Simulation summary

Experimentally, Cs2GeCl6 (Fm-3m) has a formation enthalpy of -1451 kJ/mol (single crystal, 298 K). r²SCAN predicts that Cs$_2$GeCl$_6$ (cesium hexachlorogermanate) (Fm$\bar{3}$m) has an energy of formation of -1.66 eV per atom. r²SCAN gives Ca$_2$Li$_3$ (R$\bar{3}$m) an energy of formation of 0.00 eV per atom. GGA-PBEsol predicts that Zn$_2$IrCa$_3$ (Pnma) has an energy of formation of -0.31 eV per atom. r²SCAN predicts that RuMg$_3$La (Pnma) has an energy of formation of -0.16 eV per atom. r²SCAN gives Ni$_3$Ce$_2$Si$_5$ (Ibam) an energy of formation of -0.78 eV per atom. r²SCAN predicts that TlCdPd$_4$Mg$_2$ (Pbam) has an energy of formation of -0.47 eV per atom. r²SCAN gives Sn$_3$Na$_2$O$_7$ (Pnma) an energy of formation of -1.85 eV per atom. r²SCAN+rVV10 predicts that orthorhombic Sn6CoEr2 (Cmmm, #65) has an energy of formation of -0.43 eV per atom.